Computed values

LaAuIn2Si (Imm2) was studied in DFT-LDA, where its theoretical band gap equals 0.00 eV. Within r2SCAN meta-GGA, TiTa₃Nb₂N₆ (R32) is found to have a theoretical band gap of 0.00 eV. Within TASK, GeSi₂ (Imma) (-1% uniaxial strain along [010]) is found to have a theoretical band gap of 0.82 eV. Within HSE06 hybrid DFT, Cu₂In₂STe₃ (C2) is found to have a theoretical band gap of 0.96 eV. Ag₂SnSSe₂ (Cmc2₁) was studied in HISS, where its theoretical band gap equals 1.40 eV. Sr₂AlBiO₆ (I4/m) was studied in LDA+U, where its theoretical band gap equals 0.85 eV. Within HISS, InGaB₂P₄ (Amm2) (remark: doubtful) is found to have a theoretical band gap of 1.10 eV. Within DFT (PBEsol), TiAgAl₆ (P4/mmm) is found to have a theoretical band gap of 0.00 eV. Sr4PtAu (P4/mmm) was studied in HSE06 hybrid DFT, where its theoretical band gap equals 0.00 eV. Within HSE06+D3(BJ), Sb4S2Te3Se (Pm) is found to have a theoretical band gap of 0.54 eV. ScHf₅ (P6̄2m) was studied in M06-SX, where its theoretical band gap equals 0.00 eV. Within DFT-LDA, RbIrSe₂ (P3̄m1) is found to have a theoretical band gap of 0.94 eV. CsK2CeCl6 (R3) was studied in r2SCAN meta-GGA, where its theoretical band gap equals 1.22 eV. Within HSE06 hybrid DFT, GeSi₇C₂ (R3m) (at 6 GPa) is found to have a theoretical band gap of 0.00 eV. MnFe₃Au₂C₂ (Pm) was studied in r²SCAN+rVV10, where its theoretical band gap equals 0.00 eV. Within HSE06 hybrid DFT, TiAuAg₂ (I4/mmm) (remark: doubtful: it relaxed to a cell whose proportions differ from the given one's by over 8%) is found to have a theoretical band gap of 0.00 eV.